Simulation summary

With DD-r2SCANH, we obtain for Ba$_2$SrCaTa$_2$O$_9$ in P$\bar{3}$m1 a computed band-gap energy of 5.85 eV.

With HSE06 hybrid DFT, we obtain for CoIrNi$_4$Cu$_2$ in I4/mmm a computed band-gap energy of 0.00 eV.

With revTPSS, we obtain for GaAl2N2Sb in I-4m2 a computed band-gap energy of 0.00 eV.

With HISS, we obtain for Zr$_2$AgAuZn$_2$ in P$\bar{6}$m2 a computed band-gap energy of 0.00 eV.

With HSEsol, we obtain for CaNiSe$_2$ in Cmcm (remark: doubtful) a computed band-gap energy of 0.23 eV.

With r2SCAN meta-GGA, we obtain for Ag2ZnPbSe4 in I-4 a computed band-gap energy of 0.00 eV.

With DFT (PBEsol), we obtain for cubic rubidium sodium rhodium fluoride Rb2NaRhF6 in Fm-3m a computed band-gap energy of 1.94 eV.

With PBE0+SOC, we obtain for SrWS$_4$ in I4$_1$/a a computed band-gap energy of 2.74 eV.

Calculations on TiCoSi in P$\bar{6}$2m (uniaxially strained by +2.4% along [11$\bar{2}$0]) with DFT (PBEsol) yield a computed band-gap energy of 0.00 eV.

Calculations on ZnGa$_2$SiN$_4$ in I$\bar{4}$2m (lattice parameters set to ZnIn$_2$SiN$_4$ values) with M06 yield a computed band-gap energy of 3.23 eV.

Calculations on Mg2Hg2Zn3Te7 in R3m with r2SCAN+rVV10 yield a computed band-gap energy of 0.84 eV.

With HSE06 hybrid DFT, we obtain for Pb2Sn2HgSe5 in Cm (on the lattice of Pb2Sn2HgS5) a computed band-gap energy of 0.44 eV.